DFT results

compound; symmetry; theory; remark; energy of mixing from BaCaTi2O6 and SrCaTi2O6 in the P4/mmm structure [meV/atom]
tetragonal ordered Ba0.25Sr0.25Ca0.5TiO3; No. 139; PBEsol+U; doubtful: it includes the strain energy of another functional's geometry; 1.829